{"formula": "a 4-atom Zn cluster on W(110)", "case": "lowest form found, unreacted with the surface", "xc": "r2SCAN+rVV10", "remark": "this method missed its lab check", "energy gain per atom on clustering of isolated adatoms (positive if clustering is favorable) [eV]": 0.20, "detachment energy of one atom to an isolated adatom [eV]": 0.35, "energy per atom above the bulk-metal reference [eV]": -0.48, "average energy per atom needed to remove all atoms of the cluster from the surface to vacuum as free atoms [eV]": 2.16, "dissociation energy into adsorbed 2-atom and 2-atom clusters [eV]": 0.44}
{"formula": "bare C54-TiSi2(001)", "case": "etch step XeF2(g) → 2 F (each on 1 Ti) + Xe (on 1 Ti) (XeF2 breaking its Xe-F bond), 1.57 nm² cell", "xc": "RPBE//r2SCAN+rVV10", "remark": "not checked against measurements; its electronic state is in doubt; the surface is metastable, as it has a lower form", "reaction energy with the separated reactants as the zero of energy [eV]": -7.32}
{"formula": "an O vacancy with added 2 H near the interface of amorphous SiO2 on amorphous InGaZnO4 (model 2)", "case": "1.2 Å into the amorphous InGaZnO4 from interface 1", "xc": "DFT-r2SCAN", "remark": "one site in one model; one charge is only metastable; the glass itself may hold the carrier; the passivant doesn't stay bonded at the defect; the defect moves or rebonds away from this site; includes a wider rearrangement of the stack; an unsure charge correction; the same calculation in HSE06 missed its lab check", "(+4/+2) charge transition level above the VBM of amorphous InGaZnO4 [eV]": 2.19}
{"formula": "Hf(CH3)2Cp adsorbed on Si-terminated HfSi(210) (axes b < c < a)", "xc": "r2SCAN+rVV10//rev-vdW-DF2", "remark": "the same calculation in rev-vdW-DF2 missed its lab check", "E_form (ref. Hf(s), CH4(g), H2(g)) [eV]": 4.50}
{"formula": "bare Ru(0001)", "case": "reaction [C2H5S]* + Ru(EtCp)2 → EtCp* + [C2H5S]Ru(EtCp) (Ru(EtCp)2 = bis(ethylcyclopentadienyl)ruthenium) at a full inhibitor layer of ethanethiol (bound by EtSH → C2H5S* + ½ H2; 6.3 per nm²), 1.57 nm² cell, gas at 10 Pa", "xc": "transition-state theory on r2SCAN+rVV10", "remark": "not checked against measurements; a structure isn't fully relaxed; an inhibitor lifts off the surface, over an unknown barrier; from a constrained structure, not a true saddle; the final products' energy is unknown; with estimated vibrations", "log10 of the net rate per site in s⁻¹ at 150 °C, ignoring competing reactions": -62.9, "log10 of the net rate per site in s⁻¹ at 250 °C, ignoring competing reactions": -51.2, "log10 of the net rate per site in s⁻¹ at 350 °C, ignoring competing reactions": -43.2}
{"formula": "bare Al(111) following hydrogen adsorption, 10.9 × 10¹⁴ cm⁻² H added", "case": "removal of one surface atom as AlH(g), periodic surface cell, 0.83 nm² in area", "xc": "RPBE//r2SCAN+rVV10", "remark": "not checked against measurements; a rebuilt layer, which a real surface needn't reach; an upper bound", "energy cost of removal at the easiest site found, with any ligands abstracted from the surface [eV]": 3.01}
{"formula": "NH4⁺-assisted Sn–O cleavage by aqueous HF2⁻ in the Sn(OH)3-OSn(OH)3 model of SnO2", "case": "3 additional explicit water molecules, 1 M preassociated etchant, incoming ligand binds to the metal first", "xc": "ωB97M-V/C-PCM//B3LYP-D4", "remark": "this method missed its lab check; includes the metal's uptake of water; the metal may hold too few waters; forms with a further bridge, which can be much lower, were left out", "G_rel of the product complex (25 °C, reference: infinitely separated reactants) [kJ mol⁻¹]": -111.4}
{"formula": "anatase TiO2", "sg": "I41/amd", "case": "Cl on O's site", "xc": "r2SCAN with HSE06 band edges + a hydrogenic model with r2SCAN's band mass", "remark": "the host's gap is unsure; this method missed its lab check", "trap level Et − Ev (0/+1) [eV]": 3.63, "trap depth Ec − Et (0/+1) [eV]": 0.00}